| formula | space group | case | functional | result | expt. |
|---|---|---|---|---|---|
| Zr3TiN5 | C2/m | - | r²SCAN | density 6.21 g/cm³; energy above competing phases 33 meV/atom; cohesive energy 6.88 eV/atom; states at Fermi level 0.14 per eV per atom | - |
| NiZn2Al | P4mm | - | r²SCAN | density 6.85 g/cm³; energy above competing phases 71 meV/atom; cohesive energy 3.08 eV/atom; states at Fermi level 0.33 per eV per atom | - |
| RbLiFe2O4 | P21 | - | r2SCAN+U | density 3.88 g/cm³; energy above competing phases 39 meV/atom | - |
| Ca3RuO5 | Pmma | - | r²SCAN | density 4.38 g/cm³; energy above competing phases 79 meV/atom; cohesive energy 5.48 eV/atom | - |
| PbInTeI | Pmm2 | - | r2SCAN+rVV10 | density 6.49 g/cm³; energy above competing phases 98 meV/atom; cohesive energy 2.84 eV/atom; states at Fermi level 0.02 per eV per atom | - |
| barium dimolybdate | P4/mmm | - | r²SCAN | density 5.05 g/cm³; energy above competing phases 239 meV/atom; cohesive energy 5.56 eV/atom | - |
| Ga2TaTe5 | Amm2 | - | r2SCAN+rVV10 | density 7.25 g/cm³; energy above competing phases 150 meV/atom; cohesive energy 3.61 eV/atom; states at Fermi level 0.34 per eV per atom | - |
| RhSF | P63mc | - | r²SCAN | density 5.31 g/cm³; energy above competing phases -61 meV/atom; cohesive energy 4.30 eV/atom | - |
| selenium | P-3m1 | no spin | r2SCAN+rVV10 | density 5.48 g/cm³; cohesive energy 2.51 eV/atom | Se (P3121): cohesive energy = 227.2 kJ/mol, or 2.355 eV per atom (sublimation enthalpy to atoms); Se (α, blue, hexagonal, P3121): density = 4.79 g/cm³ (293 K) |
| Y3S5 | P21/c | - | r2SCAN+rVV10 | density 4.13 g/cm³; energy above competing phases 55 meV/atom; cohesive energy 5.78 eV/atom | - |
| PdVSe4 | P-3m1 | - | GGA-PBEsol | density 6.63 g/cm³; energy above competing phases 78 meV/atom; states at Fermi level 0.51 per eV per atom | - |
| Y2Zn2O5 | C2/m | - | r²SCAN | density 5.10 g/cm³; energy above competing phases 133 meV/atom; cohesive energy 5.57 eV/atom | - |
| TiTa2V2C4As | P63/mmc | - | r²SCAN | density 9.39 g/cm³; energy above competing phases 5 meV/atom; cohesive energy 7.08 eV/atom; states at Fermi level 0.26 per eV per atom | - |
| KSr7Ta2V6O24 | R-3m | - | GGA-PBEsol | density 6.12 g/cm³; energy above competing phases 19 meV/atom; states at Fermi level 0.25 per eV per atom | - |
| TaFe4Si | P63mc | - | r²SCAN | density 9.57 g/cm³; energy above competing phases 9 meV/atom; cohesive energy 5.48 eV/atom; states at Fermi level 0.34 per eV per atom | - |
| ScZrTa4C4 | R-3m | - | r²SCAN | density 11.22 g/cm³; energy above competing phases -2 meV/atom; cohesive energy 7.99 eV/atom; states at Fermi level 0.25 per eV per atom | - |